Cs4 Se9 Sn3 Yb1 (R3)
functional: r2SCAN+rVV10
band centre from the valence band top (filled shells, Sn 5s): -9.27 eV
electrons per atom (filled shells, Sn 5p): 2.1
electrons per atom (filled shells, Se 4p): 4.7
band centre from the valence band top (filled shells, Se 4p): -3.32 eV

Mg2Ga2Se2S3 (P-3m1)
functional: r2SCAN+rVV10
band centre from the valence band top (filled shells, S 3p): -1.95 eV

K2 Li2 S4 Th1 (C2/m)
functional: r²SCAN
band centre from the valence band top (filled shells, S 3p): -1.12 eV

KBiSnBr6 (P42nm)
functional: r2SCAN+rVV10
band centre from the valence band top (filled shells, Sn 5s): -5.12 eV
electrons per atom (filled shells, Sn 5p): 1.4
electrons per atom (filled shells, Br 4p): 5.4
band centre from the valence band top (filled shells, Br 4p): -2.21 eV

Ag1 Cl6 Rb2 Tl1 (P2$_{1}$/c)
functional: r2SCAN+rVV10
band centre from the valence band top (filled shells, Ag 4d): -2.19 eV
electrons per atom (filled shells, Cl 3p): 5.5
band centre from the valence band top (filled shells, Cl 3p): -2.34 eV

Cs3 I9 Li2 Sn1 (P-3m1)
functional: r2SCAN+rVV10
band centre from the valence band top (filled shells, I 5p): -1.42 eV

As3 Ge1 K1 Na4 (Pnma)
functional: r2SCAN+rVV10
band centre from the valence band top (filled shells, As 4s): -9.57 eV
electrons per atom (filled shells, As 4p): 4.3
band centre from the valence band top (filled shells, As 4p): -1.36 eV

Cs1 I6 Li1 Te1 (P312)
functional: r2SCAN+rVV10
band centre from the valence band top (filled shells, I 5p): -1.01 eV

Bi3 Ce1 Rb3 S8 (R-3m)
functional: r2SCAN+rVV10
band centre from the valence band top (filled shells, Bi 6s): -9.45 eV
electrons per atom (filled shells, Bi 6p): 2.1
electrons per atom (filled shells, S 3p): 4.8
band centre from the valence band top (filled shells, S 3p): -1.60 eV

S8 Tl1 V5 (Cm)
functional: r²SCAN
band centre from the valence band top (filled shells, S 3p): -3.67 eV

Ba3 I8 Tl2 (C2/m)
functional: r2SCAN+rVV10
band centre from the valence band top (filled shells, I 5p): -1.19 eV

ordered SnTe$_{0.75}$S$_{0.25}$ (Pmn2$_{1}$)
functional: r2SCAN+rVV10
band centre from the valence band top (filled shells, Te 5p): -3.18 eV
electrons per atom (filled shells, S 3p): 4.6
band centre from the valence band top (filled shells, S 3p): -3.65 eV

Au1 Ge1 In1 Se3 (Cmcm)
functional: r²SCAN
band centre from the valence band top (filled shells, Ge 4s): -7.30 eV
electrons per atom (filled shells, Ge 4p): 2.0
electrons per atom (filled shells, Se 4p): 4.5
band centre from the valence band top (filled shells, Se 4p): -2.90 eV

K2NaAlSb2 (Ibam)
functional: r2SCAN+rVV10
band centre from the valence band top (filled shells, Sb 5p): -1.36 eV

AuAlTe2 (Ibam)
functional: r2SCAN+rVV10
band centre from the valence band top (filled shells, Te 5p): -2.79 eV

In3TiBr6 (P21/c)
functional: r2SCAN+U+rVV10
band centre from the valence band top (filled shells, Br 4p): -2.95 eV

Au1 Ga1 Se2 (Cc)
functional: r2SCAN+rVV10
band centre from the valence band top (filled shells, Se 4p): -3.31 eV

Ba2 S6 Ti1 V1 (C2/m)
functional: r²SCAN
band centre from the valence band top (filled shells, S 3p): -2.66 eV

As2 Sn1 (Pbam)
functional: r2SCAN+rVV10
band centre from the valence band top (filled shells, As 4p): -2.87 eV

Ba2 Si1 Te5 (Cm)
functional: r2SCAN+rVV10
band centre from the valence band top (filled shells, Te 5p): -2.11 eV

ordered Mg$_{0.5}$Cd$_{0.5}$In$_{2}$Se$_{4}$ (R3m)
functional: r2SCAN+rVV10
band centre from the valence band top (filled shells, Se 4p): -1.94 eV

Ce1 Rb1 S3 Zn1 (Cmcm)
functional: r2SCAN+rVV10
band centre from the valence band top (filled shells, Zn 3d): -7.89 eV
electrons per atom (filled shells, S 3p): 4.9
band centre from the valence band top (filled shells, S 3p): -3.35 eV

NaAg2SbCl6 (R3)
functional: r2SCAN+rVV10
band centre from the valence band top (filled shells, Cl 3p): -2.75 eV

Au1 La1 Mg1 P2 (P3m1)
functional: r²SCAN
band centre from the valence band top (filled shells, P 3p): -3.07 eV